| crystal | space group | system | method | remark | result |
|---|---|---|---|---|---|
| VLiO2 | No. 141 | neutral point defect O_{i}, 32-atom supercell, elemental reference states | r²SCAN+D3(BJ) | doubtful: it includes the strain energy of another functional's geometry | formation energy 1.32 eV |
| Ga6InP7 | No. 1 | point defect Ge_{Ga} (site 2 of 3), on 1 of 12 sublattice sites | BLYP+D3(BJ) | doubtful: it includes the strain energy of another functional's geometry | substitutional energy 1.73 eV |